Computed values

Crystal	Symmetry	Case	Method	Remark	Result
PtAl2	Fm-3m	Ar_i, most stable site, Ar takes a site of Pt and pushes that atom out, Ar next to 8 Al and 1 Pt, host Pt displaced off the lattice sites, Ar taken from Ar gas	r2SCAN+rVV10 on rescaled r2SCAN geometries	not checked against measurements; the lowest interstitial has a host atom off its site, which may take a high barrier to reach; in the undisturbed crystal it would dissolve less, bind to vacancies much more strongly and perhaps move faster	solution energy without ZPE correction 4.62 eV; ZPE-corrected solution energy (ZPE from r2SCAN) 4.65 eV
indium zinc oxide (amorphous, 1 In per 3 Zn)	-	O atom (neighbours Zn at 1.92 Å (which has 4 O), Zn at 1.94 Å (4 O), Zn at 1.96 Å (4 O), Zn at 2.25 Å (5 O)), defect-free, quenched sample 5, rearranged to a lower form, 1 eV broadening, energy scale calibrated to ZnO's measured peak	LAK with a full core hole on r2SCAN geometries	such values missed their lab check; a learned potential made the glass	E_onset (O K-edge, σ = 0.25 Mb) 531.80 eV; O K-edge XAS centroid (528–548 eV) 538.67 eV; oxygen K-edge absorption peak energy (1st of 3 peaks) 534.4 eV; photon energy of O K-edge absorption peak 2 of 3 541.9 eV; O K-edge absorption peak energy (3rd of 3 peaks) 546.9 eV
Ge(100)(2×1) with 0.5 ML OH and 0.5 ML H paired on each dimer, with OH confined to one side of the row	-	O atom (in HO4Ru; bonded to Ru) of reacted RuO4 (turned into HO4Ru (with H from the slab, on Ge)), coverage 0.78 per nm²	r2SCAN+rVV10	other products may be lower	O–Ru bond length 1.64 angstrom; vertical distance above the highest heavy atom of the adsorbate-free surface 2.5 angstrom
step AlH(CH3)I* → AlHI* + CH3* on the θ phase of CuAl2, (101) facet, Al/Cu-terminated	-	-	harmonic transition-state theory on rev-vdW-DF2	this method missed its lab check on barriers	base-10 logarithm of the forward reaction rate constant in s⁻¹ at 200 °C 5.2; base-10 logarithm of the forward reaction rate constant in s⁻¹ at 300 °C 6.4; base-10 logarithm of the forward reaction rate constant in s⁻¹ at 400 °C 7.3; log10(k_rev/s⁻¹) at 300 °C, per site at unit coverages 8.3; common logarithm of the reaction probability per molecule striking the surface from the gas at 300 °C 0.0